| formula | space group | system | functional | remark | result |
|---|---|---|---|---|---|
| MgCu2SiSSe3 | No. 8 | -1.6% (001) biaxial strain | MS2 | - | orientationally averaged effective hole mass (harmonic average) 0.539 mₑ |
| Na2Bi2O2SSe | Cm | - | r²SCAN | - | orientationally averaged effective hole mass (harmonic average) 1.105 mₑ; energy relative to the P4mm ordering 0.555 meV per atom |
| SrAsH | No. 160 | - | r2SCAN+rVV10 | - | orientationally averaged effective hole mass (harmonic average) 0.284 mₑ; median optical transition energy 4.525 eV |
| Al4SiO8 | No. 12 | -2.4% (001) biaxial strain | GGA-PBEsol | - | orientationally averaged effective hole mass (harmonic average) 4.216 mₑ; E_strained − E_unstrained 13.39 meV per atom; mean in-plane stress (negative in compression) -8.724 GPa |
| MgHg2ZnTe4 | P-4m2 | - | r2SCAN+rVV10+SOC | - | orientationally averaged effective hole mass (harmonic average) 0.110 mₑ |
| Al4Te4BrClI2 | No. 1 | - | r2SCAN+D3(BJ) | - | orientationally averaged effective hole mass (harmonic average) 0.660 mₑ |
| Cs2CdAsH | P21/m | - | r²SCAN | doubtful | orientationally averaged effective hole mass (harmonic average) 3.081 mₑ |
| Cs2BiSbO4 | C2 | - | r2SCAN+D3(BJ) | - | orientationally averaged effective hole mass (harmonic average) 3.770 mₑ |